crystal & symmetry & case & functional & result \\
\hline
Sc2Bi2AsCl & P3m1 & on the lattice of Lu2Bi2AsCl & optB88-vdW & density of states N(E) averaged over approximately E$_F$ ± 0.4 eV 0.757 states/eV per atom \\
RuCo$_2$NiSi$_8$ & No. 160 & uniaxial [0001] strain of -3%, laterally clamped & GGA-PBEsol & density of states N(E) averaged over approximately E$_F$ ± 0.4 eV 0.322 states/eV per atom \\
Fe$_7$CoPtNi$_5$ & No. 99 & - & WC & density of states N(E) averaged over approximately E$_F$ ± 0.4 eV 0.939 states/eV per atom; DOS spin polarization near E$_F$ -28.90 %; maximum spin magnetic moment on a single atom 2.633 Bohr magnetons \\
Ta$_2$NbMoCo$_8$ & No. 156 & - & GGA-PBE & density of states N(E) averaged over approximately E$_F$ ± 0.4 eV 1.499 states/eV per atom; DOS spin polarization near E$_F$ -9.98 %; maximum spin magnetic moment on a single atom 0.985 Bohr magnetons \\
WTiO$_4$ & No. 30 & - & GGA-PBE & density of states N(E) averaged over approximately E$_F$ ± 0.4 eV 0.647 states/eV per atom \\
GeBi$_2$Ga$_2$Te$_7$ & No. 164 & - & LDA & density of states N(E) averaged over approximately E$_F$ ± 0.4 eV 0.368 states/eV per atom \\
W$_3$MoGeSi$_7$ & No. 8 & (001) plane strained biaxially by +2.4% & GGA-PBEsol & density of states N(E) averaged over approximately E$_F$ ± 0.4 eV 0.154 states/eV per atom; strain energy per atom 23.81 meV/atom; average in-plane stress (tensile positive) 11.23 GPa \\
Sn3C2Ge & P3m1 & at 4 GPa & rVV10 & density of states N(E) averaged over approximately E$_F$ ± 0.4 eV 0.209 states/eV per atom \\